Simulation summary

aluminum [Fm-3m], substitutional-interstitial W-O pair (W on the Al site), 108-site supercell; RPBE on rescaled r2SCAN geometries (remark: not checked against measurements; takes r2SCAN's k-mesh correction, which is too large for this functional; may not be converged with the k-mesh); binding energy (of the most stable configuration found, positive if they attract): 0.085 eV
Mo adatom on freestanding 1T-PtSe2 (monolayer) with an isolated Pt vacancy; HSE06+rVV10 on r2SCAN+rVV10 geometries (remark: the same calculation in r2SCAN+rVV10 missed its lab check; a much deeper state that heals the lattice may be missing; a lower state that displaces an atom of the sheet isn't counted); binding energy (at its deepest site, against the free atom, positive if bound): 6.20 eV; energy relative to an adatom on the pristine sheet (at its deepest site): -4.63 eV
one Sr atom on free-standing graphene with a divacancy whose 4 rim atoms are replaced by N; rev-vdW-DF2 on r2SCAN+rVV10 geometries (remark: the same calculation in r2SCAN+rVV10 missed its lab check); binding energy (at its deepest site, against the free atom, positive if bound): 5.55 eV; energy relative to the free atom (at the transition state for passing through): -1.96 eV; energy relative to an adatom on the pristine sheet (at its deepest site): -4.62 eV; energy relative to an adatom on the pristine sheet (at the transition state for passing through): -1.03 eV
one Pb atom on free-standing pristine monolayer 1H-TaS2; r2SCAN+rVV10 on rev-vdW-DF2 geometries (remark: this method missed its lab check; noisy, as this method makes the sheet falsely magnetic); binding energy (at its deepest site, against the free atom, positive if bound): 3.41 eV; energy relative to the free atom (at the transition state for passing through): 3.28 eV
molybdenum [Im-3m], pair of hydrogen and nitrogen interstitials, 108-site supercell; PBEsol on rescaled r2SCAN geometries (remark: not checked against measurements; the interaction reaches far, so further shells and periodic images may matter); binding energy (of the most stable configuration found, positive if they attract): 0.099 eV
iridium [Fm-3m], substitutional-interstitial Ti-N pair (Ti on the Ir site), 108-site supercell, 4.22 Å apart, sharing 1 host neighbour, N beside 4 Ir; RPBE on rescaled r2SCAN geometries (remark: not checked against measurements); binding energy (positive if they attract): 0.048 eV
copper [Fm-3m], substitutional-interstitial Mg-H pair (Mg on the Cu site), 108-site supercell, 4.01 Å apart, sharing 1 host neighbour, H beside 6 Cu; r2SCAN (remark: not checked against measurements); binding energy (positive if they attract): 0.004 eV
Na adatom on monolayer 1H-MoS2 (free-standing, one S vacancy in the upper face) under 2% biaxial tension; RPBE on r2SCAN+rVV10 geometries (remark: the same calculation in r2SCAN+rVV10 missed its lab check); binding energy (at its deepest site, against the free atom, positive if bound): 2.06 eV; energy relative to the free atom (at the transition state for passing through): 4.32 eV; energy relative to an adatom on the pristine sheet (at its deepest site): -0.88 eV; energy relative to an adatom on the pristine sheet (at the transition state for passing through): 5.51 eV
one Y atom on free-standing monolayer 1H-MoS2 with O in place of both S atoms of one column; r2SCAN+rVV10 (remark: this method missed its lab check); binding energy (at its deepest site, against the free atom, positive if bound): 3.89 eV; energy relative to the free atom (at the transition state for passing through): 0.26 eV; energy relative to bulk Y (at its deepest site): 0.44 eV; energy relative to bulk Y (at the transition state for passing through): 4.60 eV; energy relative to an adatom on the pristine sheet (at its deepest site): -1.25 eV; energy relative to an adatom on the pristine sheet (at the transition state for passing through): 2.90 eV
single Re atom on freestanding single-vacancy (SV) graphene, one C atom removed; rev-vdW-DF2 on r2SCAN+rVV10 geometries (remark: the same calculation in r2SCAN+rVV10 missed its lab check; a second code binds it more weakly); binding energy (at its deepest site, against the free atom, positive if bound): 8.32 eV; energy relative to the free atom (at the transition state for passing through): -4.50 eV
single Mg atom on freestanding single-vacancy (SV) graphene, one C atom removed; RPBE on r2SCAN+rVV10 geometries (remark: the same calculation in r2SCAN+rVV10 missed its lab check); binding energy (at its deepest site, against the free atom, positive if bound): 1.23 eV; energy relative to the free atom (at the transition state for passing through): 1.48 eV; energy relative to an adatom on the pristine sheet (at its deepest site): -1.28 eV; energy relative to an adatom on the pristine sheet (at the transition state for passing through): 1.42 eV
one Hf adatom on free-standing graphene containing a V3 triple vacancy; HSE06+rVV10 on r2SCAN+rVV10 geometries (remark: the same calculation in r2SCAN+rVV10 missed its lab check); binding energy (at its deepest site, against the free atom, positive if bound): 9.77 eV; energy relative to the free atom (at the transition state for passing through): -9.78 eV; energy relative to an adatom on the pristine sheet (at its deepest site): -8.15 eV; energy relative to an adatom on the pristine sheet (at the transition state for passing through): -8.15 eV
single Pt atom on freestanding 1T-PtSe2 monolayer with two Se vacancies at nearest sites on opposite faces; rev-vdW-DF2 on r2SCAN+rVV10 geometries (remark: the same calculation in r2SCAN+rVV10 missed its lab check); binding energy (at its deepest site, against the free atom, positive if bound): 5.75 eV; energy relative to the free atom (at the transition state for passing through): -4.00 eV; energy relative to an adatom on the pristine sheet (at its deepest site): -2.25 eV; energy relative to an adatom on the pristine sheet (at the transition state for passing through): -0.49 eV
Al single atom on defective free-standing 1H-MoSe2 monolayer with a seven-atom vacancy (1 Mo + its 6 Se neighbours); r2SCAN+rVV10 (remark: this method missed its lab check; the empty opening is metastable); binding energy (at its deepest site, against the free atom, positive if bound): 6.17 eV; energy relative to bulk Al (at its deepest site): -2.44 eV; energy relative to an adatom on the pristine sheet (at its deepest site): -4.81 eV
single Sn atom on freestanding pristine monolayer 1T-ZrS2; RPBE on r2SCAN+rVV10 geometries (remark: the same calculation in r2SCAN+rVV10 missed its lab check; may not be converged); binding energy (at its deepest site, against the free atom, positive if bound): 2.09 eV; energy relative to the free atom (at the transition state for passing through): 1.76 eV
single Sb atom on free-standing graphene with a C monovacancy whose 3 edge atoms are substituted by N; RPBE on r2SCAN+rVV10 geometries (remark: the same calculation in r2SCAN+rVV10 missed its lab check); binding energy (at its deepest site, against the free atom, positive if bound): 1.64 eV; energy relative to the free atom (at the transition state for passing through): 2.76 eV; energy relative to an adatom on the pristine sheet (at its deepest site): -1.73 eV; energy relative to an adatom on the pristine sheet (at the transition state for passing through): 2.67 eV
single Ga atom on freestanding pristine monolayer MoS2 in the 1H phase; r2SCAN+rVV10 (remark: this method missed its lab check); binding energy (at its deepest site, against the free atom, positive if bound): 1.42 eV; energy relative to the free atom (at the transition state for passing through): 3.57 eV; energy relative to bulk Ga (at its deepest site): 1.61 eV; energy relative to bulk Ga (at the transition state for passing through): 6.60 eV
lone sodium (Na) atom on free-standing monolayer hexagonal BN with a single B vacancy whose 3 surrounding atoms are O-substituted; RPBE on r2SCAN+rVV10 geometries (remark: the same calculation in r2SCAN+rVV10 missed its lab check); binding energy (at its deepest site, against the free atom, positive if bound): 0.06 eV; energy relative to the free atom (at the transition state for passing through): 3.33 eV; energy relative to an adatom on the pristine sheet (at its deepest site): -0.09 eV; energy relative to an adatom on the pristine sheet (at the transition state for passing through): 3.31 eV
single Mg atom on freestanding 1T-ZrS2 monolayer with one S vacancy in the top S layer; RPBE on r2SCAN+rVV10 geometries (remark: the same calculation in r2SCAN+rVV10 missed its lab check; a site away from the opening is lower); binding energy (at its deepest site, against the free atom, positive if bound): 1.15 eV; energy relative to an adatom on the pristine sheet (at its deepest site): 0.31 eV
one Mo atom on free-standing monolayer 1H-MoS2 with one S vacancy in the upper face; RPBE on r2SCAN+rVV10 geometries (remark: the same calculation in r2SCAN+rVV10 missed its lab check); binding energy (at its deepest site, against the free atom, positive if bound): 3.15 eV; energy relative to the free atom (at the transition state for passing through): 0.50 eV; energy relative to an adatom on the pristine sheet (at its deepest site): -2.33 eV; energy relative to an adatom on the pristine sheet (at the transition state for passing through): 1.32 eV
single W atom on freestanding 1T-SnS2 monolayer with one S vacancy in the top S layer; HSE06+rVV10 on r2SCAN+rVV10 geometries (remark: the same calculation in r2SCAN+rVV10 missed its lab check; may not be converged); binding energy (at its deepest site, against the free atom, positive if bound): 7.77 eV; energy relative to the free atom (at the transition state for passing through): -4.21 eV; energy relative to an adatom on the pristine sheet (at its deepest site): -3.18 eV; energy relative to an adatom on the pristine sheet (at the transition state for passing through): 0.38 eV
one Sb atom on free-standing monolayer h-BN with a four-atom hole (one N and its three neighbours) whose 6 rim atoms are replaced by O; HSE06+rVV10 on r2SCAN+rVV10 geometries (remark: the same calculation in r2SCAN+rVV10 missed its lab check); binding energy (at its deepest site, against the free atom, positive if bound): 0.21 eV; energy relative to the free atom (at the transition state for passing through): 2.19 eV; energy relative to an adatom on the pristine sheet (at its deepest site): -0.04 eV; energy relative to an adatom on the pristine sheet (at the transition state for passing through): 2.37 eV
Zn single atom on defective free-standing 1H-MoSe2 monolayer with a seven-atom vacancy (1 Mo + its 6 Se neighbours); HSE06+rVV10 on r2SCAN+rVV10 geometries (remark: the same calculation in r2SCAN+rVV10 missed its lab check; the empty opening is metastable); binding energy (at its deepest site, against the free atom, positive if bound): 3.12 eV; energy relative to an adatom on the pristine sheet (at its deepest site): -2.89 eV
single Au atom on freestanding monolayer 1H-MoSe2 with an O_Se substitutional defect in the upper face; rev-vdW-DF2 on r2SCAN+rVV10 geometries (remark: the same calculation in r2SCAN+rVV10 missed its lab check); binding energy (at its deepest site, against the free atom, positive if bound): 0.90 eV; energy relative to the free atom (at the transition state for passing through): 2.74 eV; energy relative to an adatom on the pristine sheet (at its deepest site): 0.04 eV; energy relative to an adatom on the pristine sheet (at the transition state for passing through): 3.68 eV
single K atom on freestanding pristine monolayer GaSe; rev-vdW-DF2 on r2SCAN+rVV10 geometries (remark: the same calculation in r2SCAN+rVV10 missed its lab check); binding energy (at its deepest site, against the free atom, positive if bound): 1.26 eV; energy relative to the free atom (at the transition state for passing through): 1.59 eV
single Fe atom on freestanding graphene containing a V6 pore (one missing hexagon); HSE06+rVV10 on r2SCAN+rVV10 geometries (remark: the same calculation in r2SCAN+rVV10 missed its lab check); binding energy (at its deepest site, against the free atom, positive if bound): 5.85 eV; energy relative to an adatom on the pristine sheet (at its deepest site): -5.71 eV
single Na atom on freestanding graphene with a double vacancy; RPBE on r2SCAN+rVV10 geometries (remark: the same calculation in r2SCAN+rVV10 missed its lab check); binding energy (at its deepest site, against the free atom, positive if bound): 1.51 eV; energy relative to the free atom (at the transition state for passing through): 3.48 eV; energy relative to an adatom on the pristine sheet (at its deepest site): -1.07 eV; energy relative to an adatom on the pristine sheet (at the transition state for passing through): 3.92 eV
single W adatom on suspended monolayer 1H (trigonal prismatic) MoS2 with one Mo site occupied by Nb; HSE06+rVV10 on r2SCAN+rVV10 geometries (remark: the same calculation in r2SCAN+rVV10 missed its lab check; a lower state that displaces an atom of the sheet isn't counted); binding energy (at its deepest site, against the free atom, positive if bound): 4.27 eV; energy relative to an adatom on the pristine sheet (at its deepest site): -2.43 eV
Au adatom on free-standing single-layer 1H-MoS2 with a 21.8° tilt boundary of 5- and 7-fold rings containing S-S bonds; RPBE on r2SCAN+rVV10 geometries (remark: the same calculation in r2SCAN+rVV10 missed its lab check); binding energy (at its deepest site, against the free atom, positive if bound): 0.37 eV; energy relative to the free atom (at the transition state for passing through): 0.56 eV; energy relative to an adatom on the pristine sheet (at its deepest site): -0.04 eV; energy relative to an adatom on the pristine sheet (at the transition state for passing through): 0.89 eV
isolated Co atom on substrate-free 1H-WS2 single layer with a same-side S vacancy pair on nearest-neighbour sites of the upper face; rev-vdW-DF2 on r2SCAN+rVV10 geometries (remark: the same calculation in r2SCAN+rVV10 missed its lab check); binding energy (at its deepest site, against the free atom, positive if bound): 4.01 eV; energy relative to the free atom (at the transition state for passing through): -0.95 eV; energy relative to an adatom on the pristine sheet (at its deepest site): -1.51 eV; energy relative to an adatom on the pristine sheet (at the transition state for passing through): 1.56 eV
single Li atom on suspended single-layer 1H-WSe2 with one V_Se in the top face; RPBE on r2SCAN+rVV10 geometries (remark: the same calculation in r2SCAN+rVV10 missed its lab check); binding energy (at its deepest site, against the free atom, positive if bound): 1.92 eV; energy relative to an adatom on the pristine sheet (at its deepest site): -1.24 eV
single K atom on freestanding 1T-SnS2 monolayer with one S vacancy in the top S layer; RPBE on r2SCAN+rVV10 geometries (remark: the same calculation in r2SCAN+rVV10 missed its lab check); binding energy (at its deepest site, against the free atom, positive if bound): 2.54 eV; energy relative to the free atom (at the transition state for passing through): -0.14 eV; energy relative to an adatom on the pristine sheet (at its deepest site): -0.29 eV; energy relative to an adatom on the pristine sheet (at the transition state for passing through): 2.12 eV